Calculated properties

r2SCAN, against HSE06's band edges predicts that V on Ti's site in orthorhombic CaTiO3 (Pnma) has an E$_{C}$ − E$_{D}$ of 1.24 eV, an E$_{A}$ − E$_{V}$ of 3.08 eV and a depth of the deepest CTL from the closest band edge of 1.24 eV. r2SCANh gives trigonal Zn$_{8}$HfGe$_{7}$Te$_{8}$O$_{48}$ (P312) a total magnetic moment per atom of 0.00 μ_B/atom. LDA predicts that the (061) surface of HoGeSi (Cmcm) has a surface energy of 1.12 J/m^2. LDA predicts that tetragonal tantalum telluride Ta$_{2}$Te (P4/nmm) has an E$_{f}$ of -0.23 eV atom⁻¹. r2SCAN predicts that the (100) surface of BaSc2S4 (Pnma) has a surface energy of 0.63 J/m^2. r2SCAN predicts that AlTi$_{4}$N$_{3}$ MAX phase (face: (0 0 1)) has an E$_{surf}$ of the energetically most favourable (001) termination of 1.98 J/m^2 and a Φ_(001) (most stable termination) of 4.04 eV. r2SCANh gives cubic indium tin nitride In$_{31}$SnN$_{32}$ (Pm$\bar{3}$m) an atomic volume of 12.5 Å³/atom. the Bethe-Salpeter equation (on r2SCAN's bands) gives Ta2P4O15 (P21) (gap: HSE06) a BSE-calculated electron–hole binding energy of the lowest-lying spin-singlet exciton of 2.670 eV, an E(first bright exciton) − E(S$_{1}$) of 1754 meV, an energy of the first non-dark singlet exciton relative to the lowest singlet of 1344 meV, a total oscillator strength per unit volume of the lowest-energy bright exciton of 0.11 per nm³, a polarization-maximized oscillator strength of the lowest bright excitonic transition of 0.3 per nm³ and an energy of the lowest singlet exciton relative to the lowest triplet of 179.1 meV.